DFT results

With HISS, we obtain for tetragonal calcium thioaluminate (I422, tetragonal) a CBM effective mass of 0.65 m₀.
Calculations on In2Ga2AlSb5 (I-4m2) with r2SCAN yield a CBM effective mass of 0.03 m₀.
Calculations on monoclinic PbCaKRbO4 (P2/m, monoclinic) with r2SCAN+rVV10 yield a CBM effective mass of 0.37 m₀.
Calculations on cubic RhLaTe (F-43m, cubic) with LDA yield a CBM effective mass of 0.33 m₀.